Q: What does r2SCAN with spin–orbit coupling give for CB electrons in Nb₂P₄O₁₅ (P2₁) (remark: The electrons are so heavy that they may hop rather than move in bands, which the calculation assumes)?
A: The thermopower at 900 K for a doping level of 1e+18 cm⁻³ is -736 uV/K, the thermopower at 900 K for a doping level of 1e+19 cm⁻³ is -537 uV/K, the thermopower at 900 K for a doping level of 1e+20 cm⁻³ is -338 uV/K and the thermopower at 900 K for a doping level of 1e+21 cm⁻³ is -133 uV/K.

Task: estimate the HSE06 with spin–orbit coupling result for CB electrons in β-LiGaO₂.
Answer: thermopower at 600 K for a doping level of 1e+18 cm⁻³ -472 uV/K, thermopower at 600 K for a doping level of 1e+19 cm⁻³ -277 uV/K and thermopower at 600 K for a doping level of 1e+20 cm⁻³ -109 uV/K

Task: estimate the r2SCAN result for SrAu₂(SO₄)₄ (Fddd).
Answer: hole Fröhlich parameter αh 6.83 and mean longitudinal optical phonon energy 49 meV

Q: What does r2SCAN give for Y₄N₂S₃ (C2/m)?
A: The volume is 21.2 Å^3/atom.

Task: estimate the r2SCAN with spin–orbit coupling result for CB electrons in NaLuS₂ (R3̄m).
Answer: thermopower at room temperature for a doping level of 1e+18 cm⁻³ -535 uV/K, thermopower at room temperature for a doping level of 1e+19 cm⁻³ -338 uV/K, thermopower at room temperature for a doping level of 1e+20 cm⁻³ -156 uV/K and thermopower at room temperature for a doping level of 1e+21 cm⁻³ -43 uV/K

Q: What does r2SCAN with spin–orbit coupling give for Cd₂ZnO₃ (Imm2) (remark: The undoped crystal's own electrons and holes change the coefficient by 10 μV/K or more up to 10¹⁸ per cm³ at 300 K, up to 10²⁰ at 600 K and up to 10²⁰ at 900 K, and the second set's often at heavier doping and lower temperature too. Those values, of which some even have their sign reversed, hang on the gap, and on giving electrons and holes the same relaxation time. r2SCAN usually makes a gap too narrow. HSE06 gives these bands a gap of 1.25 eV)?
A: The undoped electrical conductivity over relaxation time at room temperature is 0.035 ×10¹⁸ per Ω m s, the undoped electrical conductivity over relaxation time at 600 K is 0.65 ×10¹⁸ per Ω m s and the undoped electrical conductivity over relaxation time at 900 K is 2.0 ×10¹⁸ per Ω m s.

Task: estimate the r2SCAN and r2SCAN+rVV10 result for SrV₂O₂F₈ (C2/m) (remark: has imaginary modes).
Answer: ε∞ 2.42, refractive index 1.56, optical birefringence 0.030, sub-bandgap reflectance 0.047, electronic polarizability 14.2 Å³ per formula unit and maximum polar LO phonon wavenumber 1139 cm⁻¹

Q: What does r2SCAN with spin–orbit coupling give for mobile holes (h⁺) in ordered HfSe₁.₅S₁.₅ (Pm) (remark: The undoped crystal's own electrons and holes change the coefficient by 10 μV/K or more up to 10¹⁸ per cm³ at 600 K and up to 10¹⁹ at 900 K, and the second set's often at heavier doping and lower temperature too. Those values hang on the gap, and on giving electrons and holes the same relaxation time. r2SCAN usually makes a gap too narrow. HSE06 gives these bands a gap of 1.21 eV)?
A: The thermopower at 900 K for a doping level of 1e+18 cm⁻³ is 41 uV/K, the thermopower at 900 K for a doping level of 1e+19 cm⁻³ is 375 uV/K, the thermopower at 900 K for a doping level of 1e+20 cm⁻³ is 221 uV/K and the thermopower at 900 K for a doping level of 1e+21 cm⁻³ is 73 uV/K.

Task: estimate the r2SCAN result for D019 MoIr₃ (absolute temperature 300 K).
Answer: phonon frequency below which 50% of the heat is carried 107 cm⁻¹ and phonon frequency below which 90% of the heat is carried 166 cm⁻¹

Task: estimate the HSE06 with spin–orbit coupling result for mobile holes (h⁺) in In₂SiS₃ (P1̄).
Answer: thermopower at 900 K for a doping level of 1e+18 cm⁻³ 536 uV/K, thermopower at 900 K for a doping level of 1e+19 cm⁻³ 375 uV/K, thermopower at 900 K for a doping level of 1e+20 cm⁻³ 184 uV/K and thermopower at 900 K for a doping level of 1e+21 cm⁻³ 52 uV/K

Task: estimate the HSE06 with spin–orbit coupling result for mobile holes (h⁺) in Sr₂AlO₃F (P4/nmm).
Answer: max. power factor/τ (T = 300 K) 8.7 ×10¹⁰ W/(m K² s), max. power factor/τ (T = 600 K) 16 ×10¹⁰ W/(m K² s) and max. power factor/τ (T = 900 K) 24 ×10¹⁰ W/(m K² s)

Task: estimate the HSE06 with spin–orbit coupling result for CB electrons in Ba₂SnSe₂S₂ (P2₁/m).
Answer: thermopower at room temperature for a doping level of 1e+18 cm⁻³ -391 uV/K, thermopower at room temperature for a doping level of 1e+19 cm⁻³ -204 uV/K, thermopower at room temperature for a doping level of 1e+20 cm⁻³ -82 uV/K and thermopower at room temperature for a doping level of 1e+21 cm⁻³ -41 uV/K